DFT results

With PBEsol, we obtain for SrAgAs (F-43m) a ΔH_f of -0.55 eV per atom.
Calculations on Y₃Al (Pm3̄m, No. 221) with PBEsol yield a ΔH_f of -0.21 eV per atom.
Calculations on TiAl (C2/m, No. 12) with r2SCAN yield a ΔH_f of -0.42 eV per atom. Experimentally, TiAl (P4/mmm) has a formation enthalpy of -17.4 kcal/mol (298 K).
With r2SCAN, we obtain for YMgAlGeO₆ (Ibca, No. 73) a ΔH_f of -2.98 eV per atom.
Calculations on HfZr₃O₈ (P1̄, No. 2) with r2SCAN yield a ΔH_f of -3.77 eV per atom.
Calculations on Ti₈W₂Os₇Si₂ (I4/mmm, No. 139) with r2SCAN yield a ΔH_f of -0.65 eV per atom.
Calculations on CuPdVO₆ (P2₁2₁2, No. 18) with r2SCAN yield a ΔH_f of -1.21 eV per atom.
Calculations on V₃W (Fm3̄m, No. 225) with r2SCAN yield a ΔH_f of -0.05 eV per atom.
With r2SCAN, we obtain for Zr₃Au₄Sn₄ (P4̄3m, No. 215) a ΔH_f of -0.49 eV per atom.
Calculations on Ca4AgTe5 (I4/m) with r2SCAN yield a ΔH_f of -1.46 eV per atom.
Calculations on GaAl₃O₆ (R3̄, No. 148) with HSE06 yield a ΔH_f of -2.84 eV per atom.
Calculations on NiPdP4 (P-1) with r²SCAN+rVV10 yield a ΔH_f of -0.45 eV per atom.